Computed values

PBEsol ΔSCF on r²SCAN+rVV10 geometries run on hydroxylated monoclinic ZrO2(-111), with 4.5 bridging OH per nm², Cl atom (in ClH2Si; bonded to Si, and to Zr of the surface) of the adsorbed product of the step O-H* + SiH2Cl2 → O-SiH2Cl* + HCl, coverage 0.75 per nm² (remark: not checked against measurements; the product may have lower forms) finished: core-level Cl 2p3/2 binding-energy shift (relative to Cl bonded to Si in gaseous SiH2Cl2) = -3.05 eV
HISS run on α-Al₂O₃ (space group R3̄c, rhombohedral), zirconium on the aluminum site, M_tot = 1 μ_B at q = 0, M_tot = 2 μ_B at q = -1 finished: mass-weighted displacement ΔQ between the charge states (0/-1) = 1.21 amu^½ Å, largest displacement of an atom between the charge states (0/-1) = 0.09 Å
LAK + Landauer transport run on Cu at the Σ = 5 (310)[001] symmetric tilt grain boundary in bcc W, on W sites, solute coverage 1.26 atoms/nm² (remark: the same calculation in r2SCAN missed its lab check on pure metals' clean boundaries; may not be converged) finished: specific resistance added to the clean boundary's = 0.25 fΩ m², specific resistance = 1.54 fΩ m², mean electron reflection probability = 54.0 %, Landauer conductance per area = 0.3517 ×10¹⁵ S/m²
RPBE//r²SCAN+rVV10 run on initially bare tetragonal SrTiO3(001), TiO2-ended, after adsorbing 2.5 HF per nm², 1.21 nm² cell (remark: a rebuilt layer, which a real surface needn't reach) finished: shift of the vacuum level from the unmodified surface (against the potential deep in the slab) = 0.61 eV
rev-vdW-DF2 run on the reaction Ir(CH2CHCH2)(CO)3(g) + 3 (CH3)2NNH2(g) → Ir(s) + 3 CH3NCH2(g) + 3 HCN(g) + 3 CO(g) + 11/2 H2(g) (remark: this method missed its lab check, putting depositions too far uphill) finished: electronic reaction energy = 7.33 eV, reaction free energy with each gas at 1 bar (200 °C) = -1.45 eV, reaction free energy with each gas at 1 bar (300 °C) = -2.92 eV, reaction free energy with each gas at 1 bar (400 °C) = -4.41 eV
DFT-HSE06 run on missing O atom with S added, near the boundary of amorphous HfO₂ on amorphous In₂O₃, 2.4 Å into the a-In₂O₃ from interface 1 (remark: one site in one model; one charge is only metastable; the glass itself may hold the carrier; the passivant doesn't stay bonded at the defect; a nearby site is lower; a lower state of another sort isn't counted; includes a wider rearrangement of the stack; this method missed its lab check) finished: transition level above valence band of amorphous In2O3 (+6/+5) = 2.89 eV, transition level above valence band of amorphous In2O3 (+6/+4) = 2.12 eV
DD-RSH-CAM run on ordered Ga₀.₇₅Al₀.₂₅P (space group P4̄3m, cubic), tungsten on the aluminum site, chemically ordered alloy finished: highest stable charge = 1 e, lowest stable charge = -1 e
HSE06 on r²SCAN geometries run on a-InGaZnO (In:Ga:Zn = 1:4:1), O atom (bonded to 3 Ga; 3.70 Å from the defect) at interstitial H (charge -1; as H on metal; nearest metals Ga at 1.7 Å, Zn at 1.9 Å, Ga at 2.5 Å, Ga at 2.6 Å and Ga at 3.2 Å) (remark: such values missed their lab check; a learned potential made the glass; usually not the lowest form at this charge) finished: quadrupole coupling C_Q of ¹⁷O = 5.38 MHz
RPBE//r²SCAN+rVV10 run on amorphous Ta₂O₅ with a surface OH concentration of 4.7 per nm², reaction O-Zr(NMe2)3* + H2O → O-Zr(NMe2)2(OH)* + HNMe2 (co-reactant's ligand exchange; following O-H* + Zr(NMe2)4 → O-Zr(NMe2)3* + HNMe2; the grafted Zr is bonded to two O and one OH of the surface), A = 1.27 nm² per surface cell (remark: r2SCAN+rVV10 missed its lab check on barriers; a higher saddle may lie on the way; one patch of a glass that a learned potential made; the reference surface relaxed to a lower form; the starting fragment isn't quite the equation's) finished: activation barrier (from the adsorbed state) = 0.95 eV, transition-state energy (relative to the separated reactants) = 0.49 eV
rev-vdW-DF2 run on N₂H₄* dissociation to 2 NH₂* on the Mo(110) surface covered with 1.1 C₆H₆ per nm², in-plane cell area 1.75 nm² (remark: this method missed its lab check on clean surfaces' barriers; any barrier to entering the layer is left out) finished: energy of the transition state relative to the gas-phase reactant = -1.11 eV
r²SCAN on HSE06 geometries run on tetragonal GeO₂, iridium on the germanium site, charge 0, spin 1/2, about D2h symmetry, nucleus: O with 2 Ge at 1.86 to 1.89 Å and 1 Ir at 1.97 Å, 1.97 Å from the atom with the most spin, mean of 4 alike (remark: in a test radical the isotropic part was over 25% off the all-electron value) finished: isotropic ¹⁷O hyperfine coupling a = -5.22 MHz, axial ¹⁷O hyperfine coupling b (A∥ = a + 2b) = -6.67 MHz
ωB97M-V//ωB97X-D3(BJ) run on homogeneous gas-phase protolytic reaction between W(CH₃O)Br₄ and CH₃OH producing W(CH₃O)₂Br₃ and HBr finished: Eckart tunneling factor at the highest transition state (100 °C) = 1, Eckart tunneling factor at the highest transition state (200 °C) = 1, Eckart tunneling factor at the highest transition state (300 °C) = 1, Eckart tunneling factor at the highest transition state (400 °C) = 1
PBE0-D3(BJ)/SMD//B3LYP-D4 with no outer waters run on the aqueous conversion of [Bi(C2H3O2)2(H2O)5]⁺ (distorted dodecahedral, singlet, ligand bound by 3 carboxyl O) to [Bi(C2H3O2)2(H2O)3]⁺ (capped trigonal prismatic, singlet, ligand bound by 4 carboxyl O), balanced by liquid water; ligand, in any protonation state: acetate (remark: not checked against measurements) finished: standard Gibbs energy change at 25 °C = -16.7 kJ/mol
DFT-HSE06 run on alpha-quartz SiO2 (space group P3221), Al on Si's site next to Ge on Si's site, net spin 1 μB at charge 0 and 0 μB at charge -1 (remark: such values missed their lab check) finished: relaxation energy (charge 0, from the geometry of charge -1) = 0.81 eV, Huang Rhys factor (charge 0, from the geometry of charge -1) = 18, effective phonon energy (charge 0, along the 0/-1 configuration coordinate) = 31 meV, relaxation energy (charge -1, from the geometry of charge 0) = 1.31 eV, Huang Rhys factor (charge -1, from the geometry of charge 0) = 26, effective phonon energy (charge -1, along the 0/-1 configuration coordinate) = 41 meV
r²SCAN+rVV10 run on O₃ on θ = 0.25 ML O (fcc hollows, 2×2) on Pt(111), molecular adsorbate, areal density 0.94 nm⁻² (remark: not checked against measurements; at best metastable, as a reacted form is lower in r2SCAN+rVV10; a bond of the surface opens) finished: adsorption energy (negative if bound) = -1.69 eV
ωB97X-D3(BJ) run on transition state of the gas-phase ligand exchange Ru(Me-amd)2(CO)2 + BCl3 → Ru(Me-amd)Cl(CO)2 + BCl2N(C(CH3)(NCH3))(CH3), singlet path, step 1 of 2; Me-amd: N,N'-dimethylacetamidinate finished: B-N distance (bond that the reaction forms) = 1.54 Å, B-N Mayer bond order (bond that the reaction forms) = 0.89
G0W0@ωB97X-D3(BJ)//ωB97X-D3(BJ) run on gaseous AlBr3(SMe2), name: tribromo(dimethyl sulfide)aluminium (remark: not checked against measurements) finished: binding energy of occupied level 8 (counted from the highest, with levels of like energy grouped) = 14.5 eV, binding energy of occupied level 9 (counted from the highest, with levels of like energy grouped) = 15.7 eV, binding energy of occupied level 10 (counted from the highest, with levels of like energy grouped) = 16.1 eV, binding energy of occupied level 11 (counted from the highest, with levels of like energy grouped) = 16.6 eV, binding energy of occupied level 12 (counted from the highest, with levels of like energy grouped) = 16.9 eV, binding energy of occupied level 13 (counted from the highest, with levels of like energy grouped) = 21.2 eV
r²SCAN+rVV10 run on zinc blende ZnO with Ca on 16.7% of the cation sites, stress-free, one quasi-random Zn40Ca8O48 cell finished: mean Bader charge of Zn = 1.27 e, mean Bader charge of Ca = 1.53 e, mean Bader charge of O = -1.31 e
PBE0-D3(BJ)/SMD//B3LYP-D4 with no outer waters run on aqueous conversion of [Cd(C2H3O2)2(H2O)3] (distorted octahedral, singlet, ligand bound by 3 carboxyl O) to [Cd(C2H3O2)2(H2O)2] (octahedral, singlet, ligand bound by 4 carboxyl O), balanced by liquid water; ligand, in any protonation state: acetate (remark: not checked against measurements) finished: standard Gibbs energy change at 25 °C = -3.6 kJ/mol
DFT (LDA) run on polar orthorhombic (Pca21) HfO2 with Y on 6.25% of the cation sites and compensating vacancies on 1.56% of the O sites, (001) film at +3% biaxial strain, one quasi-random Hf30Y2O63 cell, lowest unconstrained path found for polarization reversal in 32 formula units (remark: not checked against measurements; the path passes a structure below both polar states; its saddle is one of uniform reversal) finished: switching barrier = 21.4 meV per formula unit
DFT (LDA) run on perovskite superlattice with SrTiO₃ and SrHfO₃ layered parallel to the (001) plane, 2 then 2 cation planes, unstressed, s.g. Pmc2₁, a ≤ b in pseudocubic axes (remark: the same calculation in PBEsol on the r2SCAN+rVV10 structure missed its lab check) finished: optical permittivity along a = 5.03, optical permittivity along b = 5.03, optical permittivity along c = 5.14
harmonic transition-state theory on RPBE//rev-vdW-DF2 run on Ti(CH₃)Cl₃* → Ti(CH₂)Cl₃* + H* on Si-terminated C54-TiSi₂(111) with 17.6 Ti/nm² preadsorbed, in-plane cell area 1.36 nm² (remark: the program warned about an electronic state; it may split as it lands; may be too fast, as any rise to the separated fragments isn't counted) finished: log10 of the forward rate constant in s⁻¹ (200 °C) = 9.3, log10 of the forward rate constant in s⁻¹ (300 °C) = 9.9, log10 of the forward rate constant in s⁻¹ (400 °C) = 10.4
rev-vdW-DF2 on r²SCAN+rVV10 geometries run on amorphous MgAl2O4, one H2 molecule, at one cell's lowest site, centred 2.65 Å from the nearest atom of the undisturbed glass, closest contact H to O 2.46 Å (remark: not checked against measurements; a learned potential made the glass) finished: solution energy (from the free gas, negative if bound) = 0.01 eV
CCSD(T)//ωB97X-D3(BJ) run on gas-phase formation of SiH₃Cl and AlH₂(CH₃) from SiH₂ClCH₃ and AlH₃ via ligand exchange (remark: not checked against measurements) finished: activation enthalpy at 298 K (from separated reactants, singlet path) = 81.3 kJ/mol
RPBE on rescaled r²SCAN geometries run on Rh (space group Fm3̄m, cubic), Ti_Rh + H_i defect complex, supercell size: 108 sites (remark: not checked against measurements; only an order of magnitude, with no vibrational entropy) finished: log10 of the equilibrium pairing constant (the pairs' concentration over the product of the lone atoms', all per host atom, in dilute solution at 100 °C) = 1.9, log10 of the equilibrium pairing constant (the pairs' concentration over the product of the lone atoms', all per host atom, in dilute solution at 400 °C) = 1.8
r²SCAN on r²SCAN+rVV10 geometries run on fluorinated monoclinic HfO2(001), with 7.6 bridging F per nm², C atom (bonded to 2 H, C and S) of intact adsorbed EtSH, coverage 0.95 per nm² (remark: one of several forms of this termination; the surface is metastable, as it has a lower form) finished: Bader charge of C (ground state) = -0.05 e, Bader charge of C (with the core hole, counting its charge) = -1.07 e, adsorbate's gain of Bader electrons with the core hole (which overstates the charge transfer) = 0.13
r²SCAN ΔSCF on r²SCAN+rVV10 geometries run on adsorbate-free Al(111), surface Al atom (bonded to 7 Al, and to C of the adsorbate; 0.3 Å above the adsorbate-free surface's top heavy atom) beside the adsorbed product of the step CoCp2 → Co(C5H5)* + C5H5*, adsorbed at an areal density of 0.91/nm² (remark: its lab check passed, but had no case like this; the product may have lower forms) finished: core-level Al 2p3/2 binding energy (from the Fermi level, calibrated to one measured line) = 72.99 eV, core-level Al 2p3/2 binding-energy shift (relative to the substrate's own line) = 0.34 eV, initial-state part of the Al 2p3/2 shift (relative to the substrate's own line) = 0.37 eV, final-state (screening) part of the Al 2p3/2 shift (relative to the substrate's own line) = -0.03 eV
r²SCAN+rVV10 run on Si-doped monoclinic Hf₀.₂₅Zr₀.₇₅O₂ (P21/c) with 3.12% of cation sites substituted, σ = 0, single SQS configuration, Zr₂₄Hf₇SiO₆₄ (remark: not checked against measurements) finished: mean optical permittivity = 4.75
RPBE run on S at the coincidence interface of Ru(0001) with N-terminated WC-type TaN(0001), one solute atom per 1.01 nm², matched at 16:13 surface cells, rotated by 13.9°, TaN strained by 2.2% and 2.2% (remark: the same calculation in r2SCAN missed its lab check; an idealized interface, with no sites tried inside the TaN; the fracture surfaces are metastable) finished: Rice-Wang change in the work of separation per solute atom (negative if embrittling) (solute on the Ru fracture surface) = -2.54 eV
r²SCAN+rVV10 run on Ge(111) surface with each topmost Ge atom bonded to one H atom, etch step (*Ge)SiH2F → *GeF + SiH2(g) (SiH2 leaving), simulation cell of 1.25 nm² (remark: its k-points omit Γ, so the gap may be too wide; other bonds change too) finished: highest occupied level of the slab (after the step, with any gaseous product gone, relative to vacuum) = -4.99 eV, lowest unoccupied level of the slab (after the step, with any gaseous product gone, relative to vacuum) = -3.51 eV
DFT-r2SCAN run on a-InGaO (In:Ga = 1:1), O atom (bonded to 2 In and 1 Ga; 2.42 Å from the defect) at interstitial H (charge -1; as a hydroxyl; nearest metals Ga at 2.3 Å, Ga at 2.6 Å, In at 2.6 Å, In at 2.9 Å and Ga at 3.1 Å) (remark: such values missed their lab check; a learned potential made the glass; metals trap two of the electrons, and in HSE06 such forms are almost never as stable as charge +1; includes a lasting rearrangement of the glass) finished: quadrupole coupling C_Q of ¹⁷O = 5.10 MHz, field-gradient asymmetry η = 0.62
PBEsol on r²SCAN+rVV10 geometries run on RP-phase Sr₄Ti₃O₁₀ with 1 Ba_Sr per 2 f.u., stress-free, space group Amm2, the ideal Ruddlesden-Popper cell's axes a ≤ b (remark: this method missed its lab check) finished: optical permittivity along a = 5.80, optical permittivity along b = 5.80, optical permittivity along c = 5.54